Calculated properties

HfO$_2$/SiO$_2$/strained-Si$_{0.75}$Ge$_{0.25}$(001) stack (Si in-plane lattice parameter), Si vacancy (charge 0; spin moment 2 μB; 7.3 Å into the Si0.75Ge0.25 from the Si0.75Ge0.25/SiO2 interface at the channel's upper face; nearest its centre are Ge at 2.0 Å, Si at 2.1 Å and Ge at 2.3 Å) in a stack by PBEsol on HSE06 geometries (remark: atoms' shifts narrowly missed their lab check; one small model of the interface; the alloy is an ordered stand-in) => initial-state Ge 2p binding-energy shift caused by the defect (one atom 2.0 Å from the defect's centre) 0.17 eV, initial-state Si 2p binding-energy shift caused by the defect (one atom 2.1 Å from the defect's centre) 0.44 eV, initial-state Ge 2p binding-energy shift caused by the defect (one atom 2.3 Å from the defect's centre) -0.13 eV, initial-state Si 2p binding-energy shift caused by the defect (one atom 2.4 Å from the defect's centre) -0.01 eV, initial-state Ge 2p binding-energy shift caused by the defect (one atom 3.6 Å from the defect's centre) 0.14 eV, initial-state Ge 2p binding-energy shift caused by the defect (one atom 3.7 Å from the defect's centre) 0.11 eV